Simulation summary

At the DFT (r2SCAN) level, RuRh3 in Pm-3m shows a real part of the dielectric function at 633 nm of -36 and an imaginary part of the dielectric function at 633 nm of 38.

At the r2SCAN+U level, CrSiO2 in P2/c shows a logarithmic volume derivative of the magnetic moment of 0.26 and a K of 148 GPa.

At the r2SCAN+rVV10 level, TlSr2LaS4 in P2/m shows a valence-band separation Ev1 − Ev2 of 1.20 eV.

According to r2SCAN+U, Mn3TiO6 in P1 has a CBM effective mass of 2.80 m₀.

According to DFT (r2SCAN), CaPtGe3 in I4mm (remark: metallic, and in good metals electrons carry most of the heat) has a K/μ of 3.28, a speed of longitudinal sound waves of 4.14 km s⁻¹, a transverse sound velocity of 1.93 km s⁻¹, an average sound speed v_avg of 2.17 km s⁻¹, a Debye temperature TD of 239 K and an amorphous limit of the lattice thermal conductivity of 0.61 W m⁻¹ K⁻¹.

According to r2SCAN+rVV10, Ta2NbTe4Se2 in P3m1 has a plasma frequency of 1.68 eV, an rms electron group velocity at EF of 2.48 ×10⁵ m/s, a ρλ of 48.4 ×10⁻¹⁶ Ω m², a lowest Drude plasma frequency of 0.15 eV, a largest principal plasma frequency of 2.05 eV and a ρ0λ along the best axis of 32.4 ×10⁻¹⁶ Ω m².

At the r2SCAN with spin–orbit coupling level, C16H12I2N4 in P21/c shows a valence-band spin-splitting energy of 0.00 meV, a valence-band spin-splitting coefficient α of 0.00 eV Å, a conduction-band spin splitting of 0.00 meV and a spin-splitting coefficient α for conduction electrons of 0.00 eV Å.

According to DFT (r2SCAN), lukkulaisvaaraite (Ag2Pd14Te9) has an absorption cross section per unit volume of a small sphere in water from 400 to 700 nm of 23 μm²/μm³ and an absorption cross section per unit volume of a small sphere in water from 700 to 1350 nm of 4.6 μm²/μm³.